Within PBE0-D3(BJ)/SMD//B3LYP-D4, aqueous silicon–silicon bond oxidation in the SiH2(OH)–SiH2F cluster model of Si with peracetic acid as the oxidizer (3 further explicit waters, etchant at 1 mol/L, multistep oxidation) (remark: this method missed its lab check; the change with temperature is unreliable) is found to have a log10 of the reaction rate per bond in 1/s from the Eyring equation at 80 °C with 1 M etchant of 3.6.
Within r²SCAN-D4/SMD//B3LYP-D4, the aqueous cleavage of the Sn-O bond of Sn(OH)3-OSn(OH)3 (a cluster model of SnO2) by F⁻ (4 further explicit waters, etchant at 1 mol/L, a path on which the metal first binds the new group) (remark: this method missed its lab check; the change with temperature is unreliable; the metal has fewer neighbors than in many solids, so may react far more easily than its film; the metal may hold too few waters; ωB97M-V's barriers on metals are below measured ones; forms with a further bridge, which can be much lower, were left out) is found to have a log10 of the reaction rate per bond in 1/s from the Eyring equation at 80 °C with 1 M etchant of 5.4.
Within ωB97M-V/C-PCM//B3LYP-D4, the aqueous cleavage of the Si-N bond of Si(OPO(OH)2)(OH)2-NHSiH3 (a cluster model of nitride in phosphoric acid) by acid hydrolysis with H3O⁺ (3 further explicit waters, etchant at 1 mol/L, associative path) (remark: this method missed its lab check; the change with temperature is unreliable; ωB97M-V's Si-N barriers are far below those from measured etch rates) is found to have a log10 of the reaction rate per bond in 1/s from the Eyring equation at 80 °C with 1 M etchant of 7.2 and a log10 of the reaction rate per bond in 1/s from the Eyring equation at 160 °C with 1 M etchant of 6.2.
the rupture of the silicon–silicon bond in a Si(SiH3)(OH)2-SiH3 cluster representing silicon by two molecules of HF in aqueous medium (3 further explicit waters, etchant at 1 mol/L, its parts already together, associative path) was studied in DLPNO-CCSD(T)/CBS//B3LYP-D4 plus ωB97M-V/SMD solvation (remark: this method missed its lab check; the change with temperature is unreliable), where its log10 of the Eyring rate constant per bond (s⁻¹) at 80 °C and 1 M preassociated etchant equals -1.6.
Within r²SCAN-D4/SMD//B3LYP-D4, the scission of the Si-N bond of Si(NHSiH3)3-NH2 (a Si3N4 model cluster) by H2PO4⁻ in aqueous solution (3 further explicit waters, etchant at 1 mol/L, associative path) (remark: this method missed its lab check; the change with temperature is unreliable; ωB97M-V's Si-N barriers are far below those from measured etch rates) is found to have a log10 of the reaction rate per bond in 1/s from the Eyring equation at 80 °C with 1 M etchant of 6.2 and a log10 of the reaction rate per bond in 1/s from the Eyring equation at 160 °C with 1 M etchant of 5.5.
the aqueous-phase oxidation of Si(OH)2F-SiH3 (a model cluster for silicon) by HO2⁻ at the Si-Si bond (3 further explicit waters, etchant at 1 mol/L, multistep oxidation) was studied in LC-ωPBE-D3(BJ)/SMD//B3LYP-D4 (remark: this method missed its lab check; the change with temperature is unreliable), where its log10 of the reaction rate per bond in 1/s from the Eyring equation at 80 °C with 1 M etchant equals 4.4.
Si–Si bond rupture in aqueous medium with OH⁻ as the etching species (silicon represented by the cluster Si(SiH3)F2–SiH3) (3 further explicit waters, etchant at 1 mol/L, associative path) was studied in PBE0-D3(BJ)/SMD//B3LYP-D4 (remark: this method missed its lab check; the change with temperature is unreliable), where its log10 of the reaction rate per bond in 1/s from the Eyring equation at 80 °C with 1 M etchant equals 5.8.
Si-O bond breaking by H2O in the water-solvated SiF3-OSi(OH)F2 cluster model of SiO2 (3 further explicit waters, in pure water, associative path) was studied in PBE0-D3(BJ)/SMD//B3LYP-D4 (remark: this method missed its lab check; the change with temperature is unreliable), where its log₁₀(k_TST/s⁻¹) per bond (pure H₂O, 80 °C) equals 8.8 and its log₁₀(k_TST/s⁻¹) per bond (pure H₂O, 160 °C) equals 7.8.
Within PBE0-D3(BJ)/SMD//B3LYP-D4, the aqueous oxidation of the Ge-Ge bond of GeH(GeH3)(SiH3)-GeH3 (a cluster model of SiGe) by HO2⁻ (3 further explicit waters, etchant at 1 mol/L, one-step oxidation) (remark: this method missed its lab check; the change with temperature is unreliable; ωB97M-V's barriers for Ge and SiGe are far above those from measured etch rates) is found to have a log10 of the reaction rate per bond in 1/s from the Eyring equation at 80 °C with 1 M etchant of -4.9.
the aqueous cleavage of the Si-Si bond of Si(OH)F-Si on an edge of a ten-atom cage cut from silicon and capped with H, as on a (100) face (a cluster model of silicon) by HF2⁻ (3 further explicit waters, etchant at 1 mol/L, associative path) was studied in LC-ωPBE-D3(BJ)/SMD//B3LYP-D4 (remark: this method missed its lab check; the change with temperature is unreliable), where its log10 of the reaction rate per bond in 1/s from the Eyring equation at 80 °C with 1 M etchant equals 2.7.
Within LC-ωPBE-D3(BJ)/SMD//B3LYP-D4, the aqueous cleavage of the Sn-O bond of Sn(CH3)(OH)2-OSn(OH)2CH3 (a cluster model of a tin-oxo resist) by H3PO4 (3 further explicit waters, etchant at 1 mol/L, a path on which the metal first binds the new group) (remark: this method missed its lab check; the change with temperature is unreliable; the metal has fewer neighbors than in many solids, so may react far more easily than its film; the metal may hold too few waters; ωB97M-V's barriers on metals are below measured ones; forms with a further bridge, which can be much lower, were left out) is found to have a log10 of the reaction rate per bond in 1/s from the Eyring equation at 80 °C with 1 M etchant of 8.8 and a log10 of the reaction rate per bond in 1/s from the Eyring equation at 160 °C with 1 M etchant of 9.4.
Within LC-ωPBE-D3(BJ)/SMD//B3LYP-D4, Si-O bond breaking by H2O in the water-solvated Si(OSiH3)(OH)F-OSiH3 cluster model of SiO2 (3 further explicit waters, in pure water, associative path) (remark: this method missed its lab check; the change with temperature is unreliable) is found to have a log₁₀(k_TST/s⁻¹) per bond (pure H₂O, 80 °C) of 3.1 and a log₁₀(k_TST/s⁻¹) per bond (pure H₂O, 160 °C) of 3.3.
the aqueous cleavage of the Si-Si bond of Si(OSiH3)(SiH3)(OH)-SiH3 (a cluster model of silicon with oxygen) by F⁻ (3 further explicit waters, etchant at 1 mol/L, associative path) was studied in ωB97M-V/C-PCM//B3LYP-D4 (remark: this method missed its lab check; the change with temperature is unreliable), where its log10 of the reaction rate per bond in 1/s from the Eyring equation at 80 °C with 1 M etchant equals 4.6.
the aqueous Si(OSiH3)(OH)2-OH + HF reaction (Si–O cleavage, SiO2 cluster model) (3 further explicit waters, etchant at 1 mol/L, associative path) was studied in PBE0-D3(BJ)/SMD//B3LYP-D4 (remark: this method missed its lab check; the change with temperature is unreliable), where its log10 of the reaction rate per bond in 1/s from the Eyring equation at 80 °C with 1 M etchant equals 2.9.
Within ωB97M-V/C-PCM//B3LYP-D4, the aqueous cleavage of the Si-O bond of Si(OH)3-OSiH3 (a cluster model of SiO2) by OH⁻ (4 further explicit waters, etchant at 1 mol/L, associative path) (remark: this method missed its lab check; the change with temperature is unreliable) is found to have a log10 of the reaction rate per bond in 1/s from the Eyring equation at 80 °C with 1 M etchant of 4.0.
the aqueous cleavage of the Si-N bond of Si(NH2)(OH)2-N(SiH3)2 (a cluster model of silicon nitride) by OH⁻ (3 further explicit waters, etchant at 1 mol/L, associative path) was studied in LC-ωPBE-D3(BJ)/SMD//B3LYP-D4 (remark: this method missed its lab check; the change with temperature is unreliable; ωB97M-V's Si-N barriers are far below those from measured etch rates), where its log10 of the reaction rate per bond in 1/s from the Eyring equation at 80 °C with 1 M etchant equals 3.0.
the aqueous cleavage of the Si-F bond of Si(OSiH3)2(OH)-F (a cluster model of fluorinated SiO2) by acid hydrolysis with H3O⁺ (3 further explicit waters, etchant at 1 mol/L, associative path) was studied in r²SCAN-D4/SMD//B3LYP-D4 (remark: this method missed its lab check; the change with temperature is unreliable; probably too high, as the hydronium must stay beside the bond), where its log10 of the reaction rate per bond in 1/s from the Eyring equation at 80 °C with 1 M etchant equals -1.5 and its log10 of the reaction rate per bond in 1/s from the Eyring equation at 160 °C with 1 M etchant equals -0.5.
In-P bond breaking by H2O in the water-solvated In(OH)2(H2O)-PH2 cluster model of InP (2 further explicit waters, in pure water, hydrolysis) was studied in PBE0-D3(BJ)/SMD//B3LYP-D4 (remark: this method missed its lab check; the change with temperature is unreliable; the metal has fewer neighbors than in many solids, so may react far more easily than its film; the metal may hold too few waters; ωB97M-V's barriers on metals are below measured ones), where its log₁₀(k_TST/s⁻¹) per bond (pure H₂O, 80 °C) equals 0.5 and its log₁₀(k_TST/s⁻¹) per bond (pure H₂O, 160 °C) equals 1.0.
Si–N bond cleavage in SiH3-NHSiH3 (a cluster model of H-rich nitride or polysilazane) by OH⁻ in aqueous solution (3 further explicit waters, etchant at 1 mol/L, associative path) was studied in PBE0-D3(BJ)/SMD//B3LYP-D4 (remark: this method missed its lab check; the change with temperature is unreliable; ωB97M-V's Si-N barriers are far below those from measured etch rates), where its log10 of the reaction rate per bond in 1/s from the Eyring equation at 80 °C with 1 M etchant equals 4.7.
the aqueous cleavage of the Si-Ge bond of SiH2(OH)-Ge(GeH3)3 (a cluster model of SiGe) by F⁻ (3 further explicit waters, etchant at 1 mol/L, associative path) was studied in LC-ωPBE-D3(BJ)/SMD//B3LYP-D4 (remark: this method missed its lab check; the change with temperature is unreliable; ωB97M-V's barriers for Ge and SiGe are far above those from measured etch rates), where its log10 of the reaction rate per bond in 1/s from the Eyring equation at 80 °C with 1 M etchant equals 2.7.
Within PBE0-D3(BJ)/SMD//B3LYP-D4, Ta–O bond cleavage in TaO(OH)2-OTaO(OH)2 (Ta2O5 cluster model) by HO2⁻ in aqueous solution with the anion's O–O bond left intact (3 further explicit waters, etchant at 1 mol/L, a path on which the metal first binds the new group) (remark: this method missed its lab check; the change with temperature is unreliable; rough, as its top isn't a saddle; the metal has fewer neighbors than in many solids, so may react far more easily than its film; the metal may hold too few waters; ωB97M-V's barriers on metals are below measured ones; forms with a further bridge, which can be much lower, were left out) is found to have a log10 of the reaction rate per bond in 1/s from the Eyring equation at 80 °C with 1 M etchant of 3.5.
Within DLPNO-CCSD(T)/CBS//B3LYP-D4 plus ωB97M-V/SMD solvation, the aqueous cleavage of the Si-H bond of SiH(SiH3)2-H (a cluster model of silicon) by OH⁻ (4 further explicit waters, etchant at 1 mol/L, associative path) (remark: this method missed its lab check; the change with temperature is unreliable) is found to have a log10 of the reaction rate per bond in 1/s from the Eyring equation at 80 °C with 1 M etchant of -0.6.
Within r²SCAN-D4/SMD//B3LYP-D4, Si-Ge bond oxidation in an aqueous medium with HO2⁻ as the oxidant (SiGe represented by a SiH2(OH)-Ge(SiH3)3 cluster) (3 further explicit waters, etchant at 1 mol/L, multistep oxidation) (remark: this method missed its lab check; the change with temperature is unreliable; ωB97M-V's barriers for Ge and SiGe are far above those from measured etch rates) is found to have a log10 of the reaction rate per bond in 1/s from the Eyring equation at 80 °C with 1 M etchant of 7.3.
Within LC-ωPBE-D3(BJ)/SMD//B3LYP-D4, F⁻-mediated splitting of Si(CH2SiH3)(OH)2-NHSiH3 (SiCN model cluster) at its Si–N bond under aqueous conditions (3 further explicit waters, etchant at 1 mol/L, associative path) (remark: this method missed its lab check; the change with temperature is unreliable; ωB97M-V's Si-N barriers are far below those from measured etch rates) is found to have a log10 of the reaction rate per bond in 1/s from the Eyring equation at 80 °C with 1 M etchant of -1.8.